First-principles data

Ag(111) under 3% of biaxial compression by RPBE -> work function 4.24 eV